Relaxed structures from a DFT study of the reaction O-H* + SiH3(NiPr2) → O-SiH3* + HNiPr2 (first ligand exchange) on Si(111), with one OH on each top Si atom

They can include metastable forms, forms that only their symmetry keeps from distorting, and reference structures, such as a clean host or a free molecule. Many lattices were held, and may come from another functional. Learned potentials proposed many of the starting structures, and made any amorphous part.

A slab (6 C, 35 H, 1 N, 9 O and 55 Si atoms), relaxed in r2SCAN+rVV10 with the first 27 atoms held:
106
Lattice="11.531 0 0 -5.7655 9.9861 0 0 0 27.5" pbc="T T F"
H 1.922 1.11 6
H 5.765 1.11 6
H 9.609 1.11 6
H 0 4.439 6
H 3.843 4.439 6
H 7.687 4.439 6
H -1.922 7.767 6
H 1.922 7.767 6
H 5.765 7.767 6
Si 1.922 1.11 7.495
Si 5.765 1.11 7.495
Si 9.609 1.11 7.495
Si 0 4.438 7.495
Si 3.844 4.438 7.495
Si 7.687 4.438 7.495
Si -1.922 7.767 7.495
Si 1.922 7.767 7.495
Si 5.766 7.767 7.495
Si 0 0 8.28
Si 3.844 0 8.28
Si 7.687 0 8.28
Si -1.922 3.329 8.28
Si 1.922 3.329 8.28
Si 5.766 3.329 8.28
Si -3.844 6.657 8.28
Si 0 6.657 8.28
Si 3.844 6.657 8.28
Si 1.92 3.332 10.623
Si 5.77 3.319 10.604
Si 9.602 3.334 10.624
Si -3.828 6.683 10.635
Si -0.001 6.655 10.624
Si 3.839 6.666 10.621
Si -5.756 9.97 10.641
Si -1.94 9.983 10.64
Si 1.936 9.98 10.63
Si 5.776 5.545 11.326
Si -0.008 2.214 11.38
Si 3.849 2.226 11.391
Si 7.684 2.215 11.403
Si -1.919 5.548 11.426
Si 1.923 5.55 11.407
Si 0.001 8.88 11.381
Si -3.847 8.883 11.521
Si 3.855 8.872 11.453
Si 5.778 5.519 13.635
Si -0.03 2.191 13.718
Si 3.853 2.218 13.733
Si 0.004 8.851 13.716
Si 7.666 2.191 13.753
Si -1.925 5.522 13.788
Si 1.93 5.522 13.758
Si 3.859 8.837 13.828
Si -3.854 8.874 13.941
Si 5.742 1.062 14.518
Si 9.584 1.089 14.535
Si 1.917 1.186 14.549
Si 0.012 4.39 14.514
Si 3.887 4.439 14.5
Si 7.657 4.412 14.504
Si 1.904 7.735 14.537
Si 5.752 7.641 14.607
Si -1.875 7.735 14.573
O 5.684 0.896 16.185
O 9.526 1.069 16.205
O 1.951 1.485 16.202
O 0.092 4.187 16.182
O 7.568 4.359 16.172
O 4.002 4.468 16.166
O 5.643 7.107 16.184
O -1.686 7.612 16.232
O 1.834 7.637 16.204
H 1.578 2.347 16.441
H 4.339 5.324 16.474
H 9.489 1.94 16.619
H 7.198 5.161 16.565
H -1.362 8.422 16.647
H 5.515 1.714 16.668
H 0.169 5.01 16.681
H 1.913 8.481 16.665
H -3.825 9.027 16.828
H 5.775 7.627 17.03
H 0.035 0.447 17.611
Si -4.57 9.601 17.965
H 3.815 9.266 18.15
H 5.879 5.55 18.196
H -3.597 7.07 18.189
H 3.659 7.503 18.204
N 6.258 8.162 18.691
C 3.803 8.397 18.816
H 2.133 0.355 18.851
H 7.302 4.916 19.038
C 7.211 7.073 19.018
C 6.54 5.7 19.053
H 2.945 8.495 19.489
C 5.102 8.312 19.612
H 10.968 0.461 20.026
H 5.947 5.556 19.96
H 5.062 7.403 20.22
C -3.544 7.312 20.314
H -3.025 8.273 20.298
H -2.8 6.524 20.46
C 5.241 9.497 20.568
H -5.349 9.459 21.121
H 7.315 7.298 21.178
H 4.418 9.501 21.29

A slab (6 C, 35 H, 1 N, 9 O and 55 Si atoms), relaxed in r2SCAN+rVV10 with the first 27 atoms held:
106
Lattice="11.531 0 0 -5.7655 9.9861 0 0 0 27.5" pbc="T T F"
H 1.922 1.11 6
H 5.765 1.11 6
H 9.609 1.11 6
H 0 4.439 6
H 3.843 4.439 6
H 7.687 4.439 6
H -1.922 7.767 6
H 1.922 7.767 6
H 5.765 7.767 6
Si 1.922 1.11 7.495
Si 5.765 1.11 7.495
Si 9.609 1.11 7.495
Si 0 4.438 7.495
Si 3.844 4.438 7.495
Si 7.687 4.438 7.495
Si -1.922 7.767 7.495
Si 1.922 7.767 7.495
Si 5.766 7.767 7.495
Si 0 0 8.28
Si 3.844 0 8.28
Si 7.687 0 8.28
Si -1.922 3.329 8.28
Si 1.922 3.329 8.28
Si 5.766 3.329 8.28
Si -3.844 6.657 8.28
Si 0 6.657 8.28
Si 3.844 6.657 8.28
Si 3.821 0.002 10.642
Si 1.92 3.332 10.63
Si 5.76 3.309 10.602
Si 9.601 3.332 10.624
Si -3.821 6.677 10.627
Si 0 6.654 10.622
Si 3.833 6.675 10.619
Si 1.947 9.984 10.637
Si 5.773 9.962 10.643
Si 5.771 5.543 11.276
Si -0.009 2.207 11.378
Si 3.841 2.226 11.427
Si 7.679 2.223 11.41
Si -1.913 5.544 11.427
Si 1.924 5.552 11.412
Si 0.001 8.885 11.358
Si -3.847 8.873 11.513
Si 3.86 8.871 11.488
Si 5.775 5.526 13.562
Si -0.039 2.178 13.716
Si 0.009 8.856 13.684
Si 3.849 2.235 13.794
Si 7.661 2.218 13.764
Si -1.912 5.514 13.789
Si 1.934 5.529 13.765
Si -3.861 8.827 13.922
Si 3.889 8.819 13.88
Si 1.905 1.136 14.511
Si 5.755 1.056 14.515
Si 9.562 1.091 14.541
Si 0.028 4.375 14.515
Si 3.91 4.484 14.511
Si 7.636 4.46 14.493
Si 1.897 7.749 14.534
Si -1.854 7.734 14.555
Si 5.774 7.571 14.68
O 7.465 4.591 16.148
O 5.752 0.84 16.185
O 9.461 1.158 16.217
O 1.85 1.367 16.227
O 0.134 4.142 16.183
O 4.085 4.648 16.159
O 5.77 7.042 16.21
O -1.635 7.642 16.217
O 1.746 7.689 16.203
H 6.968 5.41 16.358
H 4.582 5.472 16.356
H 1.488 2.241 16.457
H 9.346 2.05 16.569
H -1.131 8.384 16.575
H 1.769 8.556 16.626
H 5.713 1.658 16.695
H 0.273 4.954 16.686
H -3.563 9.028 16.808
H 11.403 0.101 16.978
H 5.985 7.716 17.592
Si -4.582 9.776 17.552
H 3.781 9.072 17.851
H 3.794 7.317 18.061
H -3.403 7.278 18.177
H 6.243 5.572 18.438
N 6.323 8.23 18.483
H 1.662 0.656 18.645
C 3.851 8.269 18.592
C -4.123 7.325 19.002
H 7.733 5.223 19.31
C 6.888 5.913 19.251
H 2.989 8.345 19.261
C 5.136 8.396 19.397
H 10.767 0.575 19.519
H 5.18 7.568 20.111
H -3.036 8.893 20.057
H 6.332 5.836 20.19
C -3.434 7.89 20.233
C 5.165 9.704 20.179
H -2.601 7.24 20.511
H -5.426 9.854 20.712
H 4.354 9.696 20.912
H -4.117 7.932 21.086

A slab (6 C, 35 H, 1 N, 9 O and 55 Si atoms), relaxed in r2SCAN+rVV10 with the first 27 atoms held:
106
Lattice="11.531 0 0 -5.7655 9.9861 0 0 0 27.5" pbc="T T F"
H 1.922 1.11 6
H 5.765 1.11 6
H 9.609 1.11 6
H 0 4.439 6
H 3.843 4.439 6
H 7.687 4.439 6
H -1.922 7.767 6
H 1.922 7.767 6
H 5.765 7.767 6
Si 1.922 1.11 7.495
Si 5.765 1.11 7.495
Si 9.609 1.11 7.495
Si 0 4.438 7.495
Si 3.844 4.438 7.495
Si 7.687 4.438 7.495
Si -1.922 7.767 7.495
Si 1.922 7.767 7.495
Si 5.766 7.767 7.495
Si 0 0 8.28
Si 3.844 0 8.28
Si 7.687 0 8.28
Si -1.922 3.329 8.28
Si 1.922 3.329 8.28
Si 5.766 3.329 8.28
Si -3.844 6.657 8.28
Si 0 6.657 8.28
Si 3.844 6.657 8.28
Si 0.001 0.002 10.629
Si 3.847 0.005 10.633
Si -1.915 3.334 10.624
Si 1.923 3.322 10.625
Si 5.762 3.332 10.621
Si -3.842 6.659 10.631
Si -0.015 6.661 10.627
Si 3.851 6.661 10.626
Si 1.922 9.975 10.623
Si 0.001 2.22 11.42
Si 3.849 2.224 11.426
Si 7.69 2.215 11.363
Si -1.929 5.545 11.436
Si 1.916 5.55 11.365
Si 5.771 5.546 11.417
Si -3.842 8.88 11.415
Si 0 8.875 11.425
Si 3.847 8.878 11.419
Si 7.692 2.183 13.691
Si 1.904 5.523 13.696
Si -0.002 2.195 13.777
Si 3.857 2.208 13.786
Si -1.94 5.516 13.804
Si 5.768 5.531 13.773
Si 0.001 8.847 13.785
Si -3.838 8.869 13.768
Si 3.846 8.858 13.777
Si 1.93 1.096 14.55
Si 5.796 1.085 14.526
Si 9.591 1.092 14.538
Si 0.008 4.413 14.536
Si 3.817 4.443 14.512
Si 7.665 4.359 14.539
Si 1.932 7.711 14.524
Si 5.773 7.754 14.543
Si -1.929 7.74 14.554
O 1.946 0.992 16.213
O 5.887 1.004 16.189
O 9.507 1.041 16.202
O 7.623 4.068 16.188
O 0.08 4.327 16.206
O 3.716 4.477 16.186
O 1.971 7.481 16.186
O -1.957 7.649 16.223
O 5.719 7.744 16.189
H 3.27 5.266 16.525
H 6.146 1.827 16.626
H 9.373 1.897 16.628
H 1.826 1.824 16.686
H 0.065 5.178 16.661
H 2.055 8.285 16.714
H -2.008 8.495 16.686
H 7.493 4.828 16.774
Si 6.377 7.59 17.671
H 7.077 6.282 17.789
H -4.182 8.672 17.946
H 3.984 1.786 18.014
H 4.542 4.21 18.139
H 6.233 2.729 18.539
H 2.224 4.565 18.494
H 3.101 6.106 18.663
H 5.278 7.632 18.658
C 4.42 1.684 19.011
H 4.906 0.704 19.058
N 4.875 4.157 19.098
C 2.687 5.251 19.212
C 5.426 2.808 19.285
H 3.61 1.687 19.747
H 1.904 5.633 19.873
C 3.79 4.562 20.006
H 3.346 3.679 20.495
H 4.682 6.42 20.649
H 6.567 1.672 20.724
C 6.069 2.642 20.655
H 6.806 3.428 20.837
C 4.31 5.495 21.098
H 5.319 2.682 21.45
H 5.132 5.04 21.653
H 3.515 5.747 21.807

A slab (6 C, 35 H, 1 N, 9 O and 55 Si atoms), relaxed in r2SCAN+rVV10 with the first 27 atoms held:
106
Lattice="11.531 0 0 -5.7655 9.9861 0 0 0 27.5" pbc="T T F"
H 1.922 1.11 6
H 5.765 1.11 6
H 9.609 1.11 6
H 0 4.439 6
H 3.843 4.439 6
H 7.687 4.439 6
H -1.922 7.767 6
H 1.922 7.767 6
H 5.765 7.767 6
Si 1.922 1.11 7.495
Si 5.765 1.11 7.495
Si 9.609 1.11 7.495
Si 0 4.438 7.495
Si 3.844 4.438 7.495
Si 7.687 4.438 7.495
Si -1.922 7.767 7.495
Si 1.922 7.767 7.495
Si 5.766 7.767 7.495
Si 0 0 8.28
Si 3.844 0 8.28
Si 7.687 0 8.28
Si -1.922 3.329 8.28
Si 1.922 3.329 8.28
Si 5.766 3.329 8.28
Si -3.844 6.657 8.28
Si 0 6.657 8.28
Si 3.844 6.657 8.28
Si -1.924 3.336 10.63
Si 1.922 3.328 10.624
Si 5.764 3.316 10.615
Si -3.835 6.663 10.628
Si -0.002 6.653 10.625
Si 3.84 6.663 10.623
Si -5.762 9.98 10.633
Si -1.931 9.983 10.632
Si 1.938 9.985 10.629
Si -0.002 2.218 11.4
Si 3.842 2.218 11.411
Si 7.687 2.219 11.408
Si 1.923 5.546 11.405
Si 5.767 5.54 11.352
Si -1.92 5.551 11.436
Si 0.007 8.879 11.379
Si 3.855 8.873 11.444
Si -3.848 8.873 11.45
Si -0.007 2.194 13.746
Si 5.764 5.519 13.675
Si 0.021 8.855 13.715
Si 3.839 2.199 13.764
Si 7.678 2.2 13.76
Si -1.923 5.532 13.802
Si 1.927 5.519 13.755
Si 3.863 8.847 13.816
Si -3.845 8.851 13.824
Si 1.912 1.098 14.548
Si 5.758 1.066 14.52
Si 9.6 1.095 14.536
Si 0.01 4.4 14.536
Si 3.866 4.421 14.518
Si 7.658 4.419 14.521
Si 1.92 7.73 14.53
Si -1.881 7.764 14.542
Si 5.775 7.677 14.573
O 5.729 0.891 16.187
O 1.902 1.075 16.218
O 9.572 1.055 16.207
O 0.052 4.248 16.204
O 3.927 4.379 16.188
O 7.563 4.351 16.19
O 5.764 7.263 16.184
O 1.866 7.6 16.196
O -1.77 7.759 16.21
H 1.736 1.934 16.628
H 9.536 1.919 16.636
H 4.067 5.245 16.595
H 7.283 5.184 16.594
H -1.451 8.591 16.583
H 5.661 1.717 16.68
H 0.136 5.081 16.684
H 2.002 8.424 16.681
H 5.806 7.862 16.964
H -0.213 0.45 17.823
H -3.476 7.054 17.761
H 3.445 9.024 18.167
H 5.877 6.002 18.421
H 8.227 5.596 18.749
H 3.588 6.67 18.721
H -4.022 9.154 18.705
C -3.657 6.632 18.752
C 0.08 0.475 18.874
N 5.784 8.001 18.923
H 0.732 1.339 19.028
C 6.4 6.657 19.131
Si 4.05 8.031 19.085
C -4.949 9.195 19.29
H 10.714 0.636 19.485
H -3.037 7.18 19.468
H 6.517 5.021 20.533
C 6.172 6.059 20.521
H 3.555 8.339 20.458
H 5.11 6.054 20.785
C -4.586 9.274 20.774
H 1.686 0.236 20.981
H -3.916 8.471 21.082
H 6.71 6.602 21.299
H 6.045 9.229 21.396

A slab (6 C, 35 H, 1 N, 9 O and 55 Si atoms), relaxed in r2SCAN+rVV10 with the first 27 atoms held:
106
Lattice="11.531 0 0 -5.7655 9.9861 0 0 0 27.5" pbc="T T F"
H 1.922 1.11 6
H 5.765 1.11 6
H 9.609 1.11 6
H 0 4.439 6
H 3.843 4.439 6
H 7.687 4.439 6
H -1.922 7.767 6
H 1.922 7.767 6
H 5.765 7.767 6
Si 1.922 1.11 7.495
Si 5.765 1.11 7.495
Si 9.609 1.11 7.495
Si 0 4.438 7.495
Si 3.844 4.438 7.495
Si 7.687 4.438 7.495
Si -1.922 7.767 7.495
Si 1.922 7.767 7.495
Si 5.766 7.767 7.495
Si 0 0 8.28
Si 3.844 0 8.28
Si 7.687 0 8.28
Si -1.922 3.329 8.28
Si 1.922 3.329 8.28
Si 5.766 3.329 8.28
Si -3.844 6.657 8.28
Si 0 6.657 8.28
Si 3.844 6.657 8.28
Si 3.833 0.001 10.632
Si 1.928 3.33 10.62
Si 5.767 3.326 10.621
Si 9.601 3.329 10.619
Si -3.836 6.671 10.632
Si 0.003 6.651 10.624
Si 3.844 6.665 10.629
Si 1.935 9.985 10.629
Si 5.771 9.971 10.635
Si -0.002 2.217 11.363
Si 3.848 2.222 11.413
Si 7.685 2.217 11.414
Si -1.92 5.543 11.407
Si 1.928 5.544 11.409
Si 5.772 5.549 11.38
Si 0.002 8.879 11.373
Si -3.841 8.878 11.474
Si 3.85 8.875 11.452
Si -0.01 2.192 13.693
Si 5.78 5.534 13.714
Si 0.007 8.854 13.707
Si 3.845 2.207 13.767
Si 7.678 2.196 13.769
Si -1.92 5.51 13.757
Si 1.935 5.513 13.761
Si 3.85 8.852 13.828
Si -3.834 8.863 13.862
Si 1.901 1.133 14.541
Si 5.756 1.061 14.524
Si 9.616 1.107 14.537
Si 0.009 4.385 14.508
Si 3.88 4.427 14.533
Si 7.678 4.413 14.533
Si -1.872 7.719 14.529
Si 1.896 7.726 14.525
Si 5.769 7.706 14.594
O 5.74 0.88 16.191
O 9.658 1.113 16.208
O 1.818 1.231 16.206
O 0.028 4.189 16.175
O 7.65 4.318 16.2
O 3.951 4.377 16.201
O 5.736 7.379 16.228
O -1.716 7.555 16.186
O 1.773 7.586 16.184
H 1.543 2.1 16.527
H 9.692 1.993 16.603
H 4.236 5.205 16.61
H -1.43 8.352 16.649
H 5.688 1.707 16.686
H 0.053 5.015 16.675
H 7.546 5.159 16.666
H 1.788 8.416 16.675
H 5.781 8.069 16.918
H -3.432 8.768 17.459
H 3.754 9.007 17.533
H 3.175 0.058 18.345
H 7.481 6.447 18.353
H 3.498 7.469 18.385
H 0.806 0.445 18.504
C 3.551 8.554 18.506
C -3.249 9.179 18.453
H 2.571 8.903 18.852
H -2.725 8.423 19.05
N 5.973 8.519 19.039
H 5.247 6.021 19.149
C -4.55 9.606 19.105
Si 6.447 6.871 19.325
H 10.431 0.063 19.522
C 4.627 8.953 19.504
C 1.471 0.131 20.522
H 2.214 0.932 20.499
H 7 6.603 20.685
H 4.127 7.383 20.925
C 4.272 8.469 20.911
H 0.568 0.533 20.986
H 3.336 8.924 21.245
H -3.909 9.314 21.16
H 5.051 8.717 21.635

A slab (6 C, 35 H, 1 N, 9 O and 55 Si atoms), relaxed in r2SCAN+rVV10 with the first 27 atoms held:
106
Lattice="11.531 0 0 -5.7655 9.9861 0 0 0 27.5" pbc="T T F"
H 1.922 1.11 6
H 5.765 1.11 6
H 9.609 1.11 6
H 0 4.439 6
H 3.843 4.439 6
H 7.687 4.439 6
H -1.922 7.767 6
H 1.922 7.767 6
H 5.765 7.767 6
Si 1.922 1.11 7.495
Si 5.765 1.11 7.495
Si 9.609 1.11 7.495
Si 0 4.438 7.495
Si 3.844 4.438 7.495
Si 7.687 4.438 7.495
Si -1.922 7.767 7.495
Si 1.922 7.767 7.495
Si 5.766 7.767 7.495
Si 0 0 8.28
Si 3.844 0 8.28
Si 7.687 0 8.28
Si -1.922 3.329 8.28
Si 1.922 3.329 8.28
Si 5.766 3.329 8.28
Si -3.844 6.657 8.28
Si 0 6.657 8.28
Si 3.844 6.657 8.28
Si 3.835 0 10.631
Si 1.927 3.333 10.622
Si 5.769 3.313 10.613
Si 9.601 3.338 10.624
Si -3.834 6.668 10.628
Si -0.003 6.653 10.626
Si 3.836 6.67 10.626
Si 1.942 9.981 10.636
Si 5.768 9.975 10.634
Si 5.765 5.54 11.334
Si -0.004 2.221 11.366
Si 3.846 2.22 11.41
Si 7.69 2.215 11.418
Si 1.922 5.549 11.413
Si -1.922 5.55 11.433
Si 0.005 8.879 11.378
Si -3.845 8.879 11.457
Si 3.859 8.872 11.475
Si 5.763 5.517 13.648
Si -0.011 2.199 13.696
Si 0.013 8.852 13.713
Si 3.847 2.203 13.763
Si 7.687 2.192 13.775
Si -1.931 5.527 13.798
Si 1.926 5.52 13.768
Si -3.837 8.866 13.836
Si 3.876 8.84 13.864
Si 1.901 1.131 14.528
Si 5.761 1.06 14.522
Si 0.002 4.39 14.52
Si 3.874 4.426 14.514
Si 7.644 4.419 14.514
Si 1.907 7.734 14.541
Si -1.885 7.754 14.549
Si 9.626 1.105 14.55
Si 5.809 7.657 14.582
O 5.739 0.869 16.188
O 9.667 1.141 16.22
O 1.834 1.197 16.194
O 0.027 4.178 16.187
O 3.947 4.386 16.183
O 7.506 4.407 16.178
O 5.881 7.18 16.177
O 1.793 7.624 16.206
O -1.789 7.706 16.218
H 1.63 2.072 16.549
H 7.12 5.229 16.516
H 9.793 2.02 16.599
H 4.102 5.249 16.593
H -1.508 8.536 16.624
H 5.703 1.692 16.69
H 0.065 4.997 16.697
H 1.796 8.474 16.665
H 6.031 7.737 16.983
H -3.618 9.389 17.715
H -3.342 6.621 17.943
H 3.71 8.97 17.863
H -0.11 0.552 18.225
H 3.748 6.598 18.369
H 5.829 5.842 18.61
Si 4.185 7.943 18.811
C -3.509 9.306 18.799
H 8.034 5.149 18.912
C 7.886 6.233 18.918
N 5.942 7.886 18.851
H -2.772 8.54 19.024
H 2.649 0.276 19.158
C 6.422 6.52 19.237
C 0.057 0.333 19.284
C -4.873 9.051 19.442
H 0.592 1.176 19.726
H -2.976 6.647 19.676
H 10.618 0.268 19.788
H 3.554 8.203 20.137
H -4.731 8.869 20.52
C 6.122 6.175 20.695
H 6.434 5.149 20.909
H 5.055 6.254 20.923
H 6.665 6.834 21.378

A slab (6 C, 35 H, 1 N, 9 O and 55 Si atoms), relaxed in r2SCAN+rVV10 with the first 27 atoms held:
106
Lattice="11.531 0 0 -5.7655 9.9861 0 0 0 27.5" pbc="T T F"
H 1.922 1.11 6
H 5.765 1.11 6
H 9.609 1.11 6
H 0 4.439 6
H 3.844 4.439 6
H 7.687 4.439 6
H -1.922 7.768 6
H 1.922 7.768 6
H 5.765 7.768 6
Si 1.922 1.11 7.495
Si 5.766 1.11 7.495
Si 9.609 1.11 7.495
Si 0 4.438 7.495
Si 3.844 4.438 7.495
Si 7.687 4.438 7.495
Si -1.922 7.767 7.495
Si 1.922 7.767 7.495
Si 5.766 7.767 7.495
Si 0 0 8.28
Si 3.844 0 8.28
Si 7.687 0 8.28
Si -1.922 3.329 8.28
Si 1.922 3.329 8.28
Si 5.766 3.329 8.28
Si -3.844 6.658 8.28
Si 0 6.658 8.28
Si 3.844 6.658 8.28
Si 7.69 0 10.628
Si 1.924 3.329 10.622
Si 5.772 3.328 10.621
Si 9.609 3.327 10.624
Si -3.846 6.666 10.632
Si 0.003 6.657 10.625
Si 3.845 6.658 10.626
Si -5.758 9.982 10.633
Si -1.929 9.977 10.632
Si 0.003 2.22 11.4
Si 3.85 2.216 11.387
Si 7.69 2.217 11.415
Si -1.923 5.547 11.395
Si 1.925 5.545 11.408
Si 5.767 5.545 11.404
Si 0.002 8.876 11.405
Si 3.847 8.876 11.413
Si -3.846 8.876 11.463
Si 0.009 2.197 13.747
Si 3.859 2.191 13.727
Si -1.923 5.515 13.74
Si 7.691 2.193 13.771
Si 1.928 5.513 13.759
Si 5.768 5.529 13.752
Si 0.005 8.846 13.755
Si -3.852 8.855 13.845
Si 3.84 8.853 13.768
Si 1.94 1.116 14.543
Si 5.766 1.07 14.531
Si 9.624 1.083 14.528
Si -0.003 4.407 14.526
Si 3.856 4.394 14.522
Si 7.688 4.411 14.531
Si -1.902 7.716 14.539
Si 1.922 7.724 14.532
Si 5.735 7.724 14.58
O 5.737 0.955 16.199
O 9.66 0.983 16.196
O 1.982 1.167 16.213
O 3.857 4.233 16.19
O -0.025 4.305 16.194
O 7.697 4.32 16.201
O -1.821 7.529 16.202
O 5.655 7.492 16.221
O 1.911 7.58 16.197
H 2.133 2.052 16.571
H -0.084 5.156 16.646
H 7.743 5.174 16.649
H 5.736 1.801 16.663
H 9.734 1.827 16.657
H 3.927 5.063 16.68
H -1.702 8.346 16.702
H 1.981 8.403 16.699
H 5.415 8.201 16.854
H -3.952 8.404 17.524
H 3.713 6.828 17.901
H 0.54 0.44 18.204
H 2.642 9.197 18.268
H -3 9.596 18.415
C -3.819 8.876 18.499
H 6.115 6.908 18.652
N 5.231 8.783 18.844
H 9.774 1.093 18.933
C 4.027 6.64 18.932
C -5.07 9.625 18.936
H 4.158 5.564 19.076
Si 3.747 9.64 19.149
H -3.52 8.11 19.221
C 5.327 7.365 19.262
H 3.209 6.951 19.594
H 1.739 1.022 20.223
C 0.917 0.304 20.299
H 3.246 9.475 20.544
H 0.032 0.854 20.631
C 5.679 7.152 20.735
H 5.638 6.085 20.974
H 6.683 7.502 20.974
H -4.589 9.568 21.075
H 4.971 7.672 21.387

A slab (20 H, 9 O and 55 Si atoms), relaxed in r2SCAN+rVV10 with the first 27 atoms held:
84
Lattice="11.531 0 0 -5.7655 9.9861 0 0 0 27.5" pbc="T T F"
H 1.922 1.11 6
H 5.765 1.11 6
H 9.609 1.11 6
H 0 4.439 6
H 3.843 4.439 6
H 7.687 4.439 6
H -1.922 7.767 6
H 1.922 7.767 6
H 5.765 7.767 6
Si 1.922 1.11 7.495
Si 5.765 1.11 7.495
Si 9.609 1.11 7.495
Si 0 4.438 7.495
Si 3.844 4.438 7.495
Si 7.687 4.438 7.495
Si -1.922 7.767 7.495
Si 1.922 7.767 7.495
Si 5.766 7.767 7.495
Si 0 0 8.28
Si 3.844 0 8.28
Si 7.687 0 8.28
Si -1.922 3.329 8.28
Si 1.922 3.329 8.28
Si 5.766 3.329 8.28
Si -3.844 6.657 8.28
Si 0 6.657 8.28
Si 3.844 6.657 8.28
Si 0.001 0.005 10.628
Si 3.845 0.001 10.63
Si -1.916 3.33 10.626
Si 1.922 3.326 10.625
Si 5.766 3.331 10.621
Si -0.008 6.661 10.627
Si 3.849 6.658 10.627
Si 7.685 6.658 10.63
Si 1.922 9.977 10.624
Si 0.002 2.221 11.424
Si 3.849 2.222 11.407
Si 7.69 2.214 11.378
Si -1.927 5.547 11.418
Si 1.919 5.55 11.388
Si 5.768 5.544 11.42
Si -3.845 8.879 11.412
Si 0 8.876 11.425
Si 3.848 8.877 11.412
Si 7.694 2.181 13.712
Si 1.913 5.521 13.729
Si 0.005 2.197 13.784
Si 3.859 2.203 13.756
Si -1.934 5.52 13.775
Si 5.767 5.524 13.778
Si 0.004 8.849 13.786
Si -3.841 8.867 13.765
Si 3.848 8.856 13.767
Si 1.944 1.094 14.543
Si 5.784 1.087 14.532
Si 9.602 1.085 14.54
Si -0.001 4.418 14.538
Si 3.825 4.418 14.529
Si 7.682 4.37 14.529
Si -1.93 7.737 14.541
Si 1.935 7.72 14.532
Si 5.771 7.749 14.537
O 1.999 0.997 16.206
O 5.825 1.019 16.199
O 9.531 1.003 16.203
O 7.681 4.131 16.185
O 0.018 4.347 16.207
O 3.759 4.34 16.2
O 1.973 7.545 16.197
O -1.967 7.625 16.211
O 5.718 7.738 16.187
H 6.01 1.859 16.636
H 3.419 5.138 16.625
H 2.104 1.839 16.665
H 9.476 1.855 16.653
H 7.631 4.922 16.739
H -0.035 5.202 16.651
H 2.075 8.366 16.694
H -1.971 8.469 16.68
Si 6.36 7.627 17.676
H 7.076 6.329 17.831
H -4.217 8.722 17.952
H 5.255 7.651 18.661

A slab (20 H, 9 O and 55 Si atoms), relaxed in r2SCAN+rVV10 with the first 27 atoms held:
84
Lattice="11.531 0 0 -5.7655 9.9861 0 0 0 27.5" pbc="T T F"
H 1.922 1.11 6
H 5.765 1.11 6
H 9.609 1.11 6
H 0 4.439 6
H 3.843 4.439 6
H 7.687 4.439 6
H -1.922 7.767 6
H 1.922 7.767 6
H 5.765 7.767 6
Si 1.922 1.11 7.495
Si 5.765 1.11 7.495
Si 9.609 1.11 7.495
Si 0 4.438 7.495
Si 3.844 4.438 7.495
Si 7.687 4.438 7.495
Si -1.922 7.767 7.495
Si 1.922 7.767 7.495
Si 5.766 7.767 7.495
Si 0 0 8.28
Si 3.844 0 8.28
Si 7.687 0 8.28
Si -1.922 3.329 8.28
Si 1.922 3.329 8.28
Si 5.766 3.329 8.28
Si -3.844 6.657 8.28
Si 0 6.657 8.28
Si 3.844 6.657 8.28
Si 0.001 0.005 10.627
Si -1.92 3.329 10.625
Si 1.921 3.33 10.626
Si 5.766 3.328 10.62
Si 0.003 6.663 10.627
Si 3.848 6.658 10.627
Si 7.685 6.658 10.627
Si -1.92 9.982 10.629
Si 1.921 9.983 10.63
Si 0.001 2.222 11.418
Si 3.846 2.218 11.397
Si 7.687 2.219 11.399
Si 1.925 5.549 11.404
Si 5.767 5.542 11.411
Si -1.919 5.55 11.398
Si -3.846 8.877 11.413
Si 0.001 8.877 11.433
Si 3.848 8.878 11.411
Si 3.848 2.193 13.741
Si 7.684 2.196 13.745
Si -1.917 5.524 13.745
Si 0.001 2.198 13.774
Si 1.926 5.524 13.754
Si 5.769 5.522 13.763
Si -3.847 8.86 13.767
Si 0.001 8.851 13.799
Si 3.847 8.862 13.763
Si 1.933 1.089 14.538
Si 5.766 1.091 14.541
Si 9.601 1.089 14.537
Si 0.003 4.417 14.534
Si 3.843 4.399 14.525
Si 7.701 4.405 14.525
Si -1.936 7.728 14.541
Si 1.938 7.732 14.544
Si 5.764 7.739 14.534
O 1.974 0.99 16.202
O 5.763 1.022 16.208
O 9.558 0.984 16.2
O 0 4.332 16.203
O 3.821 4.253 16.192
O 7.742 4.278 16.193
O -1.991 7.572 16.208
O 1.987 7.592 16.212
O 5.752 7.644 16.176
H 2.039 1.833 16.665
H 9.504 1.826 16.667
H 5.748 1.877 16.656
H 3.706 5.077 16.68
H 7.959 5.093 16.661
H 0.029 5.184 16.655
H -2.067 8.401 16.697
H 2.057 8.427 16.691
Si 5.787 8.046 17.753
H -4.493 8.767 18.085
H 4.616 8.877 18.112
H 5.74 6.78 18.53
